{"formula": "CdAl2GeO6", "sg": "R3", "case": "+0.75% shear strain between [1-100] and [11-20]", "xc": "PBE", "calculated smallest valence-to-conduction band gap at the same k-point [eV]": 2.587}
{"formula": "TiMoN2", "sg": "P3m1", "xc": "RPBE", "density of states within about 0.2 eV of the Fermi energy [states/eV per atom]": 0.444, "mean carrier speed at the Fermi energy [10⁵ m/s]": 2.432}
{"formula": "LiBiSe3", "sg": "R-3c", "xc": "PET-OMAD-S (machine-learned potential)", "remark": "without LO-TO splitting", "top zone-centre optical mode [cm-1]": 379}
{"formula": "Ge2Bi2Te5", "sg": "Cm", "xc": "r2SCAN", "unit-cell edge length a [Å]": 13.78, "length of lattice vector b [Å]": 6.174, "length of lattice vector c [Å]": 9.723, "volumetric mass density [g/cm3]": 6.632, "average nearest-neighbor distance [Å]": 2.846, "∠(a, c) of the conventional cell [degrees]": 133.3, "experimental value": "Ge2Bi2Te5 (trigonal, P-3m1): density 7.244 g/cm³ (from X-ray cell)"}